PBEsol predicts that Ba3SrIr8Cu2Sb6 (space group Fmm2) has a mean atomic volume of 21.2 A^3/atom.

PET-MAD-S 1.6 (machine-learned potential) gives Na₄MoN₂O₂ (space group No. 2) a mean atomic volume of 14.9 A^3/atom.

rev-vdW-DF2 predicts that PdTa₂S₄TeSe (space group No. 8) has a mean atomic volume of 21.0 A^3/atom.

r2SCAN gives HfZr₅In₈ (space group No. 65) a mean atomic volume of 23.7 A^3/atom.

vdW-DF predicts that perovskite cesium calcium hydride (space group No. 221) has a mean atomic volume of 20.6 A^3/atom.

MACE-MPA-0 (machine-learned potential) predicts that TiRuIrSn (space group No. 44) has a mean atomic volume of 15.7 A^3/atom.

SevenNet-l3i5 (machine-learned potential) gives MoNi₇ (space group No. 38) a mean atomic volume of 11.3 A^3/atom.

PBEsol gives SrCaAu₂Ga₂ (space group No. 12) a mean atomic volume of 22.5 A^3/atom.

PBEsol predicts that BaSbAsP (space group No. 5) has a mean atomic volume of 27.5 A^3/atom.

PBEsol predicts that LuAg₅ (space group No. 12) has a mean atomic volume of 18.0 A^3/atom.

MACE-MPA-0 (machine-learned potential) predicts that CrRh₂ (space group No. 63) has a mean atomic volume of 13.3 A^3/atom.

PBEsol gives MgLaIrSi₂ (space group No. 119) a mean atomic volume of 18.3 A^3/atom.

PET-OMat-S (machine-learned potential) gives Ta₄Pd (space group No. 69) a mean atomic volume of 17.6 A^3/atom.

HSE06 predicts that Ag₃AuSn₄Sb₄ (space group No. 215) has a mean atomic volume of 26.4 A^3/atom.

PBEsol gives Ca₂Ni₂GaC (space group No. 71) a mean atomic volume of 17.5 A^3/atom.

PBEsol predicts that MgPt₃Ga₃ (space group No. 148) has a mean atomic volume of 16.1 A^3/atom.